{"formula": "triclinic F8Sr2Y", "sg": "P-1", "xc": "r²SCAN shifted to the HSE06 gap", "long-wavelength index of refraction": 1.61, "ε∞": 2.59, "589 nm refractive index": 1.70, "double refraction at long wavelengths": 0.256, "birefringence at a wavelength of 589 nm": 0.397, "direct optical absorption onset E_onset at 1 μm⁻¹ [eV]": 2.44}
{"formula": "rhombohedral AgAl4", "sg": "R-3m", "xc": "DFT-r2SCAN", "modulus of elasticity in shear [GPa]": 42.8, "modulus of elasticity in tension [GPa]": 112, "Poisson ratio": 0.31, "mass per unit volume [g cm⁻³]": 4.43, "hydrostatic bulk modulus [GPa]": 98.1, "elastic anisotropy (universal index)": 0.12}
{"formula": "tetragonal Au3Cu", "sg": "I4/mmm", "xc": "DFT-r2SCAN", "reflectance at 450 nm [%]": 46, "reflectance at 550 nm [%]": 60, "reflectance at 633 nm [%]": 71, "reflectance at 650 nm [%]": 75}
{"formula": "Cu2Mn3V(PO4)6", "sg": "P1", "xc": "r²SCAN+U shifted to the HSE06 gap", "refractive index at 589 nm at 47° to the c axis": 1.96, "index of refraction at 38° to the b-axis for a wavelength of 589 nm": 2.05, "n(589 nm) at 15° from the a axis": 2.09}
{"formula": "monoclinic AmK5O5", "sg": "C2/m", "xc": "DFT-r2SCAN", "electron effective mass [m₀]": 4.50}
{"formula": "monoclinic HoIrO6Sr2", "sg": "C2/m", "xc": "DFT-HSE06", "remark": "4f levels left out", "calculated bandgap energy [eV]": 0.77}
{"formula": "orthorhombic RbF·2H2O", "sg": "Pmc21", "xc": "r²SCAN+rVV10", "hole DOS effective mass [m₀]": 6.5, "effective density of states for holes at T = 300 K [per cm³]": 4.2e+20, "splitting of the top two valence bands [eV]": 0.09}
{"formula": "TlHfS2Cl", "sg": "P21/m", "xc": "r²SCAN + spin-orbit coupling", "hole-band spin splitting [meV]": 0.00, "valence-band linear Rashba/Dresselhaus spin-splitting coefficient [eV Å]": 0.00, "conduction-band spin splitting Δc [meV]": 0.00, "conduction-band spin-splitting coefficient α [eV Å]": 0.00}
{"formula": "hexagonal LaSi6Sr2", "sg": "P6/mmm", "xc": "DFT-r2SCAN", "Fermi-level DOS projected onto Sr 4d orbitals (per eV per Sr atom)": 0.33, "Fermi-level DOS projected onto La 5d orbitals (per eV per La atom)": 0.44, "Fermi-level DOS projected onto La 4f orbitals (per eV per La atom)": 0.21, "Fermi-level DOS projected onto Si 3p orbitals (per eV per Si atom)": 0.34}
{"formula": "C13H12O3", "sg": "P21", "xc": "r²SCAN+rVV10", "V/N [Å3/atom]": 9.3}
{"formula": "tetragonal CuMg3Sc4", "sg": "P4/mmm", "xc": "DFT-r2SCAN", "first-neighbor distance r(Sc–Cu) [Å]": 2.78, "first-neighbor distance r(Sc–Mg) [Å]": 3.18}
{"formula": "tetragonal Au4Y5Zn", "sg": "P4/mmm", "xc": "DFT-r2SCAN", "density of states at the Fermi level [per eV per atom]": 0.54}
{"formula": "tetragonal Ru2TaYb", "sg": "P4/mmm", "xc": "DFT-r2SCAN", "C_abs/V of a small sphere in water (400–700 nm) [μm²/μm³]": 11, "C_abs/V of a small sphere in water (700–1350 nm) [μm²/μm³]": 4.7}
{"formula": "monoclinic MgPd3Sb", "sg": "P2/m", "xc": "DFT-r2SCAN", "CIELAB lightness L*": 80, "a* coordinate in CIELAB color space": 0.00, "color parameter b*": 3, "CIELAB chroma": 3}
{"formula": "orthorhombic CoIr4Ni", "sg": "Cmc21", "xc": "DFT-r2SCAN", "number of electrons in occupied 3d states per Co atom": 7.7, "EF-referenced center of mass of the occupied Co 3d partial DOS [eV]": -2.69, "number of electrons in occupied 3d states per Ni atom": 8.8, "EF-referenced center of mass of the occupied Ni 3d partial DOS [eV]": -2.19, "number of electrons in occupied 5d states per Ir atom": 7.9, "EF-referenced center of mass of the occupied Ir 5d partial DOS [eV]": -3.91}
{"formula": "SrYCuTe3", "sg": "Pnma", "xc": "r²SCAN+rVV10", "V/N [Å3/atom]": 29.4}